First-principles data

Task: estimate the PBEsol on HSE06 geometries result for the yttrium–hydrogen complex (Y_Hf–Hᵢ) in monoclinic hafnium oxide [#14] (charge -1, spin 1/2, about C1 symmetry, nucleus: Hf with 7 O at 2.05 to 2.23 Å, 3.34 Å from the atom with the most spin) (remark: this charge is never the stable one).
Answer: net spin on the atom (in its Voronoi cell) 0.041 electrons